Computed values

## GaNbS2Se2 [Pm], sheet, 2 layers
r²SCAN+D3(BJ) results
remark: doubtful
electron affinity: 5.42 eV

## (112̄0)-oriented rhombohedral In₂NP surface [#160], 7.6 Å film
PBE results
electron affinity: 4.50 eV

## CsCl-type CsH [Pm-3m], (110) surface, 13.6 Å film
PBEsol results
electron affinity: 0.69 eV

## (001)-oriented γ-tellurium dioxide surface, 8.8 Å film
PBE results
electron affinity: 4.06 eV

## (112̄0)-oriented 2H-silicon carbide surface, 10.8 Å film, hydrogen-capped
PBE results
electron affinity: 2.26 eV

## (110)-oriented cubic aluminum nitride surface [#216], 6.2 Å film
HSE06@PBE results
electron affinity: 2.86 eV
experiment: AlN (P63mc): electron affinity = 1.9 eV

## Mg2ZnS3 [P-3m1], (11-20) surface, 7.3 Å film
PBEsol results
electron affinity: 3.70 eV

## (001)-oriented tetragonal GeSiO₄ surface [#113], 11.1 Å film
optB88-vdW results
electron affinity: 5.40 eV

## platinum ditelluride, substitutional Bi on the Pt site in a sheet, 1 in 12
HSE06 results
electron affinity: 4.79 eV

## Al2GaP2As [P3m1], (11-20) surface, 3.9 Å film
PBEsol results
electron affinity: 3.83 eV

## (110)-oriented zinc-blende SiGe surface, 15.9 Å film, hydrogen-capped
PBE results
electron affinity: 3.55 eV

## (100)-oriented tetragonal GaIn₂N₃ surface [#119], 5.2 Å film
PBE results
electron affinity: 4.69 eV

## GaS [P-6m2], sheet, 2 layers
r²SCAN+D3(BJ) results
electron affinity: 3.73 eV

## (110)-oriented calcium oxide surface, 13.7 Å film
PBE0@PBE results
electron affinity: 0.95 eV
experiment: CaO (Fm-3m): electron affinity = 1 eV

## monoclinic Bi₃SbTe₆ [#6], ultrathin sheet, 1 layer
revPBE+D3 results
electron affinity: 3.91 eV

## CsGaS2-mC16 [C2/c], (001) surface, 16.6 Å film
PBE results
electron affinity: 2.58 eV